As measured, SrO (Fm-3m) has a density of 5.1 g/cm³ (cubic, 298 K). According to LDA, rock-salt SrO (space group Fm-3m) has a density of 5.30 g/cm^3.
At the r2SCAN level, Na<sub>2</sub>(BH<sub>4</sub>)Cl (space group P-4m2, No. 115) shows a density of 1.63 g/cm^3, an energy relative to competing phases of 10 meV per atom and an atomisation energy per atom of 3.17 eV/atom.
According to r2SCAN, AcMg<sub>2</sub>Pd<sub>2</sub> (space group I4/mmm, No. 139) has a density of 7.22 g/cm^3, an energy relative to competing phases of -13 meV per atom, an atomisation energy per atom of 3.71 eV/atom and a DOS(E<sub>F</sub>) of 0.41 per eV per atom.
According to r2SCAN, Ti2AgN (space group P6_3/mmc, no. 194) has a density of 6.68 g/cm^3, an atomisation energy per atom of 5.27 eV/atom and a DOS(E<sub>F</sub>) of 0.301 per eV per atom.
According to r²SCAN+rVV10, NbRh3 (space group Pm-3m) has a density of 11.64 g/cm^3, an energy relative to competing phases of 7 meV per atom, an atomisation energy per atom of 6.64 eV/atom and a DOS(E<sub>F</sub>) of 0.49 per eV per atom.
According to r2SCAN, Pd<sub>2</sub>InAl (space group P2<sub>1</sub>, No. 4) has a density of 9.10 g/cm^3, an atomisation energy per atom of 4.26 eV/atom and a DOS(E<sub>F</sub>) of 0.297 per eV per atom.
At the r2SCAN level, Rb<sub>2</sub>TaSbO<sub>6</sub> (space group Fm-3m, No. 225) shows a density of 7.27 g/cm^3, an energy relative to competing phases of 58 meV per atom and an atomisation energy per atom of 5.14 eV/atom.
As measured, BaTe (Fm-3m) has a density of 5.13 g/cm³ (298 K) and a cohesive energy of 707 kJ/mol (heats of formation). At the r²SCAN+rVV10 level, B2 BaTe shows a density of 5.89 g/cm^3 and an atomisation energy per atom of 4.34 eV/atom.
At the r2SCAN level, NaLuO<sub>2</sub> (space group C2/c, No. 15) shows a density of 7.47 g/cm^3, an energy relative to competing phases of -142 meV per atom and an atomisation energy per atom of 5.83 eV/atom.
At the r2SCAN level, Ti<sub>2</sub>CuCd (space group P4/mmm, No. 123) shows a density of 6.86 g/cm^3, an energy relative to competing phases of 51 meV per atom, an atomisation energy per atom of 3.63 eV/atom and a DOS(E<sub>F</sub>) of 0.73 per eV per atom.
At the r2SCAN level, BaLaCu<sub>2</sub>O<sub>6</sub> (space group P4/mmm, No. 123) shows a density of 7.05 g/cm^3, an atomisation energy per atom of 4.98 eV/atom and a DOS(E<sub>F</sub>) of 0.256 per eV per atom.
Experiment gives K2MoO4 (C2/m) a density of 3.105 g/cm³ (monoclinic, X-ray powder diffraction). At the r2SCAN level, K<sub>2</sub>MoO<sub>4</sub> (space group C2/m, No. 12) shows a density of 3.12 g/cm^3, an energy relative to competing phases of -135 meV per atom and an atomisation energy per atom of 4.95 eV/atom.
At the r²SCAN+rVV10 level, HoInCl<sub>6</sub> (space group C2, No. 5) shows a density of 3.68 g/cm^3 and an energy relative to competing phases of 15 meV per atom.
According to r2SCAN, ThCoC<sub>2</sub> (space group Amm2, No. 38) has a density of 9.96 g/cm^3, an energy relative to competing phases of -35 meV per atom, an atomisation energy per atom of 6.80 eV/atom and a DOS(E<sub>F</sub>) of 0.48 per eV per atom.
According to r²SCAN+rVV10, CsHf<sub>2</sub>TiTe<sub>2</sub> (space group P4/mmm, No. 123) has a density of 8.39 g/cm^3, an atomisation energy per atom of 4.73 eV/atom and a DOS(E<sub>F</sub>) of 0.52 per eV per atom.
As measured, Sb2O5 (C2/c) has a density of 6.7 g/cm³ and a cohesive energy of 4.2 eV per atom. According to r2SCAN, Sb<sub>2</sub>O<sub>5</sub> (space group C2/c, No. 15) has a density of 6.65 g/cm^3, an energy relative to competing phases of -127 meV per atom and an atomisation energy per atom of 4.17 eV/atom.
At the r²SCAN+rVV10 level, Ra<sub>2</sub>ZnBi<sub>2</sub> (space group Ibam, No. 72) shows a density of 7.80 g/cm^3, an energy relative to competing phases of -39 meV per atom and an atomisation energy per atom of 2.86 eV/atom.
At the PBE level, AuGa<sub>2</sub> (space group Fm-3m, No. 225) shows a density of 9.33 g/cm^3, an energy relative to competing phases of -86 meV per atom, an atomisation energy per atom of 3.01 eV/atom and a DOS(E<sub>F</sub>) of 0.33 per eV per atom.
At the r2SCAN level, MgPtAl (space group Pnma) shows a density of 8.16 g/cm^3, an energy relative to competing phases of -16 meV per atom, an atomisation energy per atom of 4.58 eV/atom and a DOS(E<sub>F</sub>) of 0.30 per eV per atom.
At the r2SCAN level, Ni<sub>5</sub>Cu<sub>2</sub> (space group Immm, No. 71) shows a density of 9.28 g/cm^3, an energy relative to competing phases of 50 meV per atom, an atomisation energy per atom of 4.39 eV/atom and a DOS(E<sub>F</sub>) of 1.09 per eV per atom.
At the PBE level, CsLi<sub>3</sub>Pt<sub>6</sub> (space group P-62m, No. 189) shows a density of 10.90 g/cm^3, an energy relative to competing phases of -50 meV per atom, an atomisation energy per atom of 4.36 eV/atom and a DOS(E<sub>F</sub>) of 0.31 per eV per atom.
At the r²SCAN+D4 level, AuOF (space group P2<sub>1</sub>/c, No. 14) shows a density of 9.03 g/cm^3 and an energy relative to competing phases of 9 meV per atom.
At the r²SCAN+rVV10 level, KAs<sub>4</sub>O<sub>6</sub>Cl (space group P6/mmm, No. 191) shows a density of 3.76 g/cm^3, an energy relative to competing phases of -12 meV per atom and an atomisation energy per atom of 4.11 eV/atom.
According to r2SCAN, CuNiF<sub>4</sub> (space group Cmmm, No. 65) has a density of 4.81 g/cm^3, an energy relative to competing phases of 36 meV per atom and an atomisation energy per atom of 4.02 eV/atom.